Computed values

VAu (Pmma, no. 51); PET-MAD-S 1.6 (machine-learned potential); modulus of rigidity (Hill average) 81.11 GPa; Hill-averaged Young's modulus 213.0 GPa; Poisson's ratio (Voigt–Reuss–Hill average) 0.313; vL (polycrystal) 4.676 km s⁻¹; shear sound speed (polycrystalline) 2.438 km s⁻¹; θD from the mean sound velocity 328.7 K
KRbCa2AsSb (P4mm, no. 99); MGGAC (remark: doubtful); harmonic mean of the directional hole effective masses 3.771 mₑ
MgHf2Zn (P4mm, no. 99); MACE-MPA-0 (machine-learned potential); lowest optical-branch frequency at the BZ center (negative for an imaginary mode) 92.95 cm^-1
delafossite CuAlO2 (R-3m); HSE06; theoretical minimum direct energy gap 3.998 eV
SrCaMg4Al2Sn2 (Amm2); LDA; theoretical bandgap energy 0.00 eV
Ba2Mg2As2O (P63/mmc); PBEsol; average electron effective mass 0.31 mₑ
ZrTaSi (P4/nmm, no. 129); GAM; volume 17.5 Å3/atom
epsilon-iron monosilicide, (001) biaxial strain, ε∥ = +3%, ε⊥ = 0; PBEsol; lowest optical-branch frequency at the BZ center (negative for an imaginary mode) 192.0 cm^-1